Computed values

| formula | symmetry | functional | energy of mixing ΔE_mix (reference states: GeAs2Te4 and SnAs2Te4, both in space group R-3m) [meV/atom] |
|---|---|---|---|
| SnGeAs4Te8 | C2/m, no. 12 | rev-vdW-DF2 | 3.521 |